Simulation summary

Calculations on a substitutional As impurity at the Si site in ScHf₂Si₂ (P4/mbm) (1 of 12 replaced) with DFT (PBEsol) yield a DOS near EF (about ±0.4 eV) of 0.781 states/eV per atom.